Relaxed structures from a DFT study of a regular Si-O bond near the interface of Si4O5N2 on Si(001)

They can include metastable forms and reference structures, such as a clean host or a free molecule. Learned potentials proposed many of the starting structures, and made any amorphous part.

A reaction's end (H8N22O54Si154), relaxed in HSE06:
238
Lattice="11.5491 0 0 0 11.5491 0 -0.5436 -0.5228 28.8671" pbc="T T T"
O 10.936 7.274 0.159
O 3.295 11.309 0.344
O 0.387 11.354 0.316
H 6.968 5.738 0.366
Si 10.296 11.414 0.518
Si 2.235 3.564 0.64
Si 9.333 3.804 0.576
Si 4.938 11.24 0.625
O 4.955 6.015 0.656
Si 4.497 7.562 0.687
Si 5.236 3.313 0.831
H 7.475 5.688 0.91
Si 9.495 7.45 0.991
Si 2.214 7.625 1.054
Si 1.837 11.36 1.133
Si 9.576 1.777 1.843
O 5.543 8.064 1.834
Si 1.781 5.529 2.024
Si 9.559 9.573 1.974
Si 5.494 1.463 2.122
Si 5.406 5.254 2.091
Si 1.848 1.842 2.229
Si 9.354 5.513 2.238
Si 5.529 9.652 2.293
Si 1.793 9.451 2.417
Si 7.584 1.716 3.273
Si 11.368 1.86 3.426
Si 11.389 5.552 3.428
Si 7.614 9.641 3.395
Si 3.598 5.558 3.547
Si 7.365 5.603 3.458
Si 11.321 9.465 3.548
Si 3.707 1.726 3.626
Si 3.685 9.564 3.749
Si 7.493 7.609 4.727
Si 7.582 -0.073 4.822
Si 7.49 3.641 4.754
Si 11.347 7.492 4.82
Si 11.361 11.457 4.805
Si 3.686 3.675 4.934
Si 11.372 3.705 4.871
Si 3.684 7.517 4.895
Si 3.644 11.451 5.053
Si 9.472 -0.102 6.204
Si 5.636 3.669 6.229
Si 9.41 3.697 6.175
Si 1.722 7.535 6.2
Si 9.404 7.531 6.15
Si 5.632 7.557 6.198
Si 5.657 11.426 6.226
Si 1.67 -0.113 6.261
Si 1.736 3.677 6.252
Si 9.415 5.627 7.55
Si 1.704 9.477 7.543
Si 9.443 9.481 7.517
Si 1.717 1.777 7.625
Si 5.621 1.764 7.603
Si 9.448 1.793 7.583
Si 1.741 5.627 7.586
Si 5.643 5.626 7.561
Si 5.612 9.485 7.56
Si 3.675 1.752 8.928
Si 3.694 5.634 8.922
Si 11.35 5.632 8.932
Si 3.644 9.498 8.876
Si 7.536 9.492 8.914
Si 11.354 9.49 8.911
Si 7.531 1.76 8.953
Si 11.359 1.777 8.969
Si 7.529 5.631 8.956
Si -0.178 -0.161 10.321
Si 3.656 -0.167 10.29
Si 7.522 -0.159 10.326
Si -0.176 3.697 10.299
Si 3.683 3.678 10.263
Si 7.519 3.684 10.281
Si -0.175 7.589 10.275
Si 3.658 7.599 10.257
Si 7.53 7.586 10.283
Si 9.435 3.647 11.619
Si 1.77 3.662 11.637
Si 5.596 3.686 11.63
Si 9.462 7.612 11.63
Si 5.581 7.665 11.61
Si 1.761 -0.168 11.693
Si 5.563 -0.159 11.666
Si 9.453 -0.153 11.688
Si 1.746 7.564 11.656
Si 9.482 5.619 12.839
Si 5.535 5.698 12.842
Si 5.562 1.761 13.017
Si 1.756 5.592 12.961
Si 1.746 1.76 13.06
Si 9.443 1.765 13.057
Si 1.802 9.464 13.083
Si 5.614 9.525 13.113
Si 9.447 9.497 13.078
Si 7.514 5.78 14.031
Si -0.212 5.445 14.246
Si 3.696 5.676 14.304
Si -0.183 1.716 14.439
Si 7.48 1.728 14.38
Si 3.674 1.815 14.436
Si -0.154 9.424 14.401
Si 3.712 9.459 14.528
Si 7.555 9.629 14.516
Si 7.33 3.867 15.277
Si -0.123 7.367 15.528
Si 7.53 7.546 15.581
Si 3.613 3.812 15.74
Si -0.185 -0.228 15.806
Si 3.731 -0.098 15.814
Si -0.264 3.623 15.829
Si 3.74 7.47 15.867
Si 7.619 -0.008 16.055
Si 9.066 3.866 16.742
Si 5.625 4.448 16.789
Si 9.485 7.08 16.768
Si 5.787 6.797 16.945
Si 1.692 6.879 16.922
Si 1.745 0.19 17.02
H 1.729 1.69 17.015
Si 1.705 4.375 17.057
Si 5.574 -0.035 17.31
N 9.292 5.43 17.413
Si 9.68 -0.032 17.473
O 8.296 2.759 17.759
O 1.392 7.841 18.226
O 5.359 10.122 18.209
O 6.039 3.95 18.333
N 5.644 1.351 18.421
N 9.761 7.639 18.402
O 9.471 10.237 18.446
O 10.24 1.12 18.533
O 1.979 3.712 18.542
O 6.297 6.975 18.499
Si 6.899 2.598 18.593
Si 9.701 6.017 18.945
Si 1.846 -0.047 19.357
Si 9.386 8.943 19.411
O 11.132 5.46 19.46
N 3.56 -0.095 19.608
O 3.421 8.676 19.567
Si 4.429 9.95 19.553
Si 1.816 8.378 19.683
Si 4.539 1.328 19.785
N 1.046 1.492 19.944
Si 7.145 7.069 19.881
Si 10.871 1.321 20.034
Si 1.923 3.044 20.021
N 7.802 8.674 20.01
N 1.194 9.994 20.05
O 7.41 2.31 20.091
N 8.492 5.935 20.125
N 3.481 2.526 20.566
O 1.364 7.108 20.675
O 10.379 9.03 20.742
O 7.559 -0.3 20.823
Si 0.449 5.712 20.812
O 5.415 9.715 20.809
O 10.612 -0.011 20.896
O 10.155 2.486 20.911
H 6.147 6.844 20.928
O 1.327 4.304 20.961
Si 7.016 9.746 21.071
Si 7.048 1.19 21.227
Si -0.097 10.194 21.172
N 5.369 1.17 21.33
Si 9.023 5.653 21.73
N 10.758 5.885 22.028
H 2.909 0.517 22.078
Si 3.882 1.611 22.065
O 8.646 4.159 22.215
Si 9.255 2.671 22.27
O 7.986 1.669 22.45
O 8.095 6.69 22.556
O 7.315 9.262 22.6
O 0.528 10.379 22.667
Si 7.224 7.81 23.313
O 5.637 7.434 23.36
O 3.961 2.039 23.636
O 10.152 2.439 23.585
H 1.292 4.763 23.708
Si 10.967 6.165 23.719
O 10.799 7.744 24.089
Si 0.989 10.898 24.16
H 7.112 4.356 24.34
N 0.865 5.456 24.306
O 3.23 8.083 24.33
O 2.485 -0.036 24.354
O 9.651 5.535 24.444
O 0.026 0.548 24.64
Si 4.708 7.504 24.682
Si 3.58 1.038 24.902
N 7.826 7.743 24.915
Si 10.459 1.66 24.962
N 0.879 9.485 25.117
N 7.129 4.949 25.156
O 4.616 6.012 25.348
Si 8.395 6.089 25.306
O 4.883 0.216 25.397
Si 10.91 8.753 25.359
Si 2.196 8.497 25.532
O 9.783 9.899 25.474
O 9.185 0.903 25.612
N 5.37 8.596 25.834
O 10.948 2.768 26.021
Si 1.367 5.542 25.956
Si 7.05 8.824 26.029
N 7.255 10.542 26.02
O 3.074 1.964 26.124
Si 5.756 5.149 26.147
O 1.82 7.071 26.205
Si 8.882 11.004 26.265
O 2.504 4.473 26.386
Si 5.892 -0.12 26.638
O 2.954 9.369 26.646
O 10.912 7.909 26.731
N 5.131 3.687 26.803
N 8.896 6.162 26.928
Si 3.434 3.295 27.012
N 0.025 5.248 26.998
Si 4.436 9.071 27.182
O 6.406 1.262 27.284
Si -0.368 3.615 27.369
O 6.32 6.073 27.373
Si 10.485 6.503 27.422
O 7.477 8.397 27.541
Si 6.113 2.732 27.911
Si 7.664 6.819 27.928
N 5.082 10.506 27.884
O 9.202 11.014 27.859
O 0.788 2.833 28.168
O 4.334 7.863 28.23
O 7.564 3.271 28.36
O 9.997 3.644 28.439
H 1.184 7.342 28.553
N 3.233 2.982 28.726

A reaction's end (H8N22O54Si154), relaxed in HSE06:
238
Lattice="11.5491 0 0 0 11.5491 0 -0.5436 -0.5228 28.8671" pbc="T T T"
O 10.839 7.249 0.152
O 0.387 11.351 0.334
O 3.296 11.309 0.356
Si 4.239 7.664 0.477
Si 10.294 11.411 0.529
Si 9.311 3.833 0.583
Si 4.947 11.279 0.615
Si 2.226 3.593 0.653
Si 5.236 3.383 0.823
Si 9.421 7.423 1.02
Si 2.036 7.69 1.026
Si 1.84 11.377 1.148
H 6.415 6.158 1.226
O 5.28 8.006 1.693
Si 9.566 1.779 1.838
Si 1.835 5.567 2.013
Si 9.54 9.554 1.978
Si 5.5 1.514 2.104
Si 1.851 1.862 2.234
Si 5.758 5.24 2.179
Si 5.485 9.567 2.21
Si 9.406 5.488 2.268
Si 1.773 9.48 2.453
Si 7.594 1.666 3.284
Si 11.369 1.858 3.424
Si 11.454 5.546 3.436
Si 3.762 5.622 3.428
Si 7.57 9.528 3.36
Si 3.724 1.742 3.617
Si 11.3 9.461 3.565
Si 7.548 5.432 3.654
Si 3.703 9.559 3.737
Si 7.541 7.536 4.761
Si 11.377 7.481 4.828
Si 7.566 11.388 4.79
Si 11.354 11.454 4.809
Si 7.596 3.494 4.885
Si 3.76 3.726 4.865
Si 11.416 3.693 4.879
Si 3.735 7.512 4.874
Si 3.663 11.453 5.035
Si 5.665 3.643 6.239
Si 1.809 3.686 6.216
Si 1.767 7.518 6.186
Si 5.663 7.53 6.207
Si 9.447 7.503 6.176
Si 1.688 11.425 6.243
Si 5.666 11.402 6.224
Si 9.462 11.408 6.194
Si 9.502 3.628 6.254
Si 1.738 9.464 7.529
Si 9.473 9.456 7.528
Si 5.639 1.737 7.607
Si 9.492 1.725 7.623
Si 1.762 1.774 7.598
Si 1.773 5.615 7.58
Si 5.67 5.601 7.57
Si 9.449 5.596 7.572
Si 5.637 9.463 7.561
Si 3.697 1.728 8.932
Si -0.161 5.612 8.939
Si 3.718 5.615 8.926
Si -0.158 9.472 8.908
Si 3.669 9.48 8.877
Si 7.559 9.476 8.917
Si -0.134 1.741 8.973
Si 7.552 1.742 8.958
Si 7.554 5.613 8.965
Si -0.133 -0.187 10.33
Si 7.543 -0.176 10.331
Si -0.151 3.671 10.296
Si 3.702 3.658 10.264
Si 7.538 3.665 10.286
Si -0.147 7.573 10.276
Si 3.678 7.582 10.259
Si 7.55 7.571 10.287
Si 3.677 11.36 10.295
Si 1.79 3.643 11.64
Si 9.458 3.631 11.617
Si 5.613 3.671 11.633
Si 9.485 7.6 11.628
Si 5.599 7.652 11.613
Si 1.791 -0.191 11.708
Si 5.583 -0.174 11.67
Si 9.481 -0.165 11.683
Si 1.768 7.549 11.662
Si 9.5 5.606 12.835
Si 5.55 5.684 12.843
Si 5.577 1.747 13.02
Si 1.771 5.575 12.962
Si 1.764 1.745 13.066
Si 9.461 1.752 13.055
Si 1.822 9.445 13.094
Si 5.63 9.512 13.117
Si 9.467 9.487 13.077
Si 7.531 5.768 14.028
Si -0.199 5.434 14.247
Si 3.71 5.664 14.305
Si -0.17 1.708 14.441
Si 7.496 1.718 14.379
Si 3.689 1.806 14.44
Si -0.139 9.414 14.405
Si 3.729 9.449 14.535
Si 7.571 9.621 14.516
Si 7.342 3.857 15.277
Si -0.115 7.356 15.531
Si 7.541 7.536 15.576
Si 3.622 3.803 15.743
Si -0.176 -0.235 15.807
Si 3.741 -0.106 15.818
Si -0.257 3.615 15.831
Si 3.749 7.46 15.868
Si 7.625 -0.015 16.057
Si 9.071 3.859 16.748
Si 5.633 4.443 16.785
Si 9.49 7.072 16.77
Si 5.795 6.792 16.94
Si 1.7 6.871 16.922
Si 1.753 0.191 17.019
H 1.739 1.691 17.008
Si 1.71 4.371 17.055
Si 5.578 -0.037 17.317
N 9.29 5.424 17.42
Si 9.685 -0.033 17.471
O 8.297 2.755 17.765
O 1.399 7.831 18.227
O 5.357 10.121 18.217
O 6.041 3.95 18.332
N 5.646 1.349 18.428
N 9.756 7.637 18.404
O 9.476 10.236 18.445
O 10.24 1.123 18.529
O 1.973 3.717 18.544
O 6.295 6.979 18.496
Si 6.899 2.599 18.598
Si 9.691 6.017 18.951
Si 1.842 -0.042 19.354
Si 9.384 8.945 19.41
O 11.119 5.458 19.469
N 3.556 -0.092 19.613
O 3.417 8.679 19.577
Si 4.424 9.953 19.559
Si 1.811 8.378 19.683
Si 4.535 1.332 19.789
N 1.039 1.497 19.945
Si 7.137 7.081 19.879
Si 10.863 1.326 20.033
Si 1.914 3.05 20.023
N 7.798 8.684 20.008
N 1.186 9.996 20.037
O 7.402 2.323 20.1
N 8.479 5.945 20.132
N 3.473 2.533 20.562
O 1.35 7.113 20.679
O 10.377 9.031 20.742
O 7.55 -0.287 20.82
Si 0.436 5.716 20.819
O 5.41 9.721 20.815
O 10.601 -0.009 20.891
O 10.144 2.49 20.91
H 6.137 6.862 20.927
O 1.318 4.309 20.965
Si 7.013 9.757 21.068
Si 7.038 1.2 21.232
Si -0.101 10.2 21.163
N 5.359 1.182 21.338
Si 9.006 5.662 21.737
N 10.742 5.89 22.035
H 2.905 0.524 22.08
Si 3.867 1.628 22.064
O 8.632 4.168 22.22
Si 9.245 2.679 22.27
O 7.977 1.675 22.455
O 8.076 6.695 22.574
O 7.315 9.277 22.597
O 0.541 10.398 22.648
Si 7.205 7.831 23.314
O 5.614 7.462 23.354
O 3.918 2.08 23.628
O 10.141 2.454 23.584
H 1.336 4.897 23.72
Si 10.939 6.198 23.721
O 10.728 7.781 24.048
Si 0.984 10.91 24.147
H 7.077 4.396 24.319
N 0.845 5.535 24.33
O 3.19 8.082 24.315
O 2.481 -0.023 24.358
O 9.635 5.563 24.469
O 0.018 0.557 24.62
Si 4.682 7.548 24.673
Si 3.562 1.075 24.899
N 7.787 7.769 24.926
Si 10.467 1.678 24.959
N 7.101 4.974 25.146
N 0.832 9.486 25.084
Si 8.363 6.119 25.304
Si 10.863 8.767 25.331
O 4.913 0.315 25.376
O 4.602 6.059 25.351
Si 2.162 8.528 25.512
O 9.755 9.925 25.46
O 9.2 0.933 25.638
N 5.332 8.672 25.803
O 10.993 2.786 25.997
Si 1.342 5.593 25.985
Si 7.013 8.859 26.041
N 7.253 10.577 26.041
O 3.037 1.981 26.13
Si 5.72 5.154 26.119
O 1.822 7.122 26.258
Si 8.882 11.029 26.274
O 2.454 4.479 26.364
O 2.913 9.53 26.518
Si 5.923 -0.012 26.622
O 10.847 7.899 26.693
N 5.091 3.702 26.78
N 8.819 6.169 26.936
Si 3.391 3.318 27.016
N -0.015 5.273 27.006
Si 4.38 9.262 27.097
O 6.507 1.36 27.246
Si -0.386 3.627 27.358
O 6.239 6.015 27.438
Si 10.415 6.507 27.415
O 7.384 8.377 27.554
N 5.052 10.658 27.84
Si 6.095 2.789 27.911
O 9.21 11.004 27.866
Si 7.588 6.802 27.953
O 0.761 2.874 28.194
O 4.213 8.162 28.225
O 9.919 3.588 28.355
H 4.808 5.597 28.366
O 7.46 3.453 28.472
H 0.923 7.462 28.573
N 3.217 2.983 28.735
O 3.912 5.655 28.737
